Calculated properties

At the PET-OMat-S (machine-learned potential) level, CaFeAuSi2 in I-4m2 (remark: not the ground state) shows a C44 of 54.82 GPa, a Hill-averaged Poisson ratio of 0.263, a polycrystalline P-wave velocity of 4.812 km s⁻¹, a v_t (polycrystal) of 2.730 km s⁻¹ and a θ_D^el of 348.9 K. According to v2-sregTM, Ni2Ge in P6_3/mmc has a density of electronic states g(E) within roughly 0.2 eV on either side of the Fermi level of 0.604 states/eV per atom. According to r2SCAN, Pb3SnTe4 in C2/m has a calculated minimum direct band gap of 0.783 eV. At the HSE06 level, In4Al3P5As2 in R3m (uniaxially strained by +1% along [11-20]) shows a unit-cell edge length c of 69.95 angstrom, a volumetric mass density of 4.149 g/cc, an average nearest-neighbor distance of 2.454 angstrom, a shortest As nearest-neighbour distance of 2.443 angstrom, a d_max from As to its first coordination shell of 2.640 angstrom and an average transverse strain of -0.266 %. According to r2SCAN, InSO3H in P-1 (using the InSeO3H cell parameters) has an average nearest-neighbor distance of 1.649 angstrom and a mean S-site bond distance (CN = 3) of 1.553 angstrom. At the HISS level, Mn4Si7 in P-4c2 (uniaxially strained by +1.6% along [001]) (remark: doubtful) shows a harmonic mean of the directional hole effective masses of 1.033 m₀. According to LDA, NaSnSb in P6_3mc has a mean atomic volume of 29.9 Å³/atom. At the LDA level, Ca4BiSe2Cl in I4/mmm (remark: doubtful) shows a harmonic mean of the directional hole effective masses of 0.318 m₀. According to LDA, B2 CoGa (uniaxially strained by +2.4% along [001]) has a density of electronic states g(E) within roughly 0.2 eV on either side of the Fermi level of 0.581 states/eV per atom, a mean magnitude of the group velocity on the Fermi surface of 3.019 10⁵ m/s, an E_strain of 0.442 meV per atom and a stress along the uniaxial loading direction (positive for tension) of 0.777 GPa. According to PET-MAD-S 1.6 (machine-learned potential), CTe2 in Cmce (at 2 GPa) (remark: doubtful: it includes the strain energy of another functional's geometry) has an enthalpy relative to the P42/mnm phase of -57.66 meV per atom. At the HSE06 level, HfVS2Se2 in P-3m1 (on the lattice of HfTaS2Se2) shows a maximum local spin moment of 1.386 μB. According to r2SCAN, Ag5Te2Se in C2/c ((001)-plane biaxial strain: -1.2%) has a d_max from Te to its first coordination shell of 3.110 angstrom and an out-of-plane strain normal to (001) of 0.835 %. At the PET-OMat-S (machine-learned potential) level, TaNbMn2Cr2 in Imm2 shows a lowest optical phonon frequency at Γ (imaginary shown as negative) of 138.6 cm⁻¹. At the r²SCAN+D3(BJ) level, B2NP in Pmma shows a mean atomic volume of 12.3 Å³/atom. At the GFN1-xTB (tight binding) level, Ge7Si6C3 in R3m shows a calculated band gap of 0.00 eV. According to MACE-MPA-0 (machine-learned potential), Ga2Al2B3Sb7 in R3m has a mean atomic volume of 24.5 Å³/atom. At the GW (G0W0@r²SCAN) level, dolomite CaMgC2O6 in R-3 (uniaxial [11-20] strain of +1.6%, laterally clamped) shows a calculated minimum direct band gap of 9.310 eV. At the HSE06 level, Sc2MnCdC in P4/mmm shows a net magnetic moment μ of 0.00 μ_B/atom. According to PBEsol, ScRhCoSi2 in C2 (uniaxially strained by -0.5% along [100]) has a calculated band gap of 0.00 eV. At the r2SCAN level, Mn2Rh3Sb in P-3m1 ((0001)-plane biaxial strain: -1.5%) shows a density of electronic states g(E) within roughly 0.2 eV on either side of the Fermi level of 0.267 states/eV per atom, a spin polarisation near the Fermi level of 69.95 %, a maximum local spin moment of 4.000 μB, an E_strain of 7.917 meV per atom and a mean in-plane stress σ_∥ (positive = tensile) of -5.653 GPa. At the MACE-MPA-0 (machine-learned potential) level, Ta2WCo9 in R3m shows a lowest optical phonon frequency at Γ (imaginary shown as negative) of 85.45 cm⁻¹. At the PET-OMat-S+D3(BJ) (machine-learned potential) level, Ba2MgMoO6 in P4/mmm (P4/mmm order with 67% unlike pairs) shows a relative energy vs. Fm-3m ordering of 85.71 meV per atom. At the PBEsol level, Nb2V3N5 in P-6m2 shows a density of electronic states g(E) within roughly 0.2 eV on either side of the Fermi level of 0.173 states/eV per atom. According to PBEsol, K3SeF in Pm-3m has a mean atomic volume of 26.1 Å³/atom.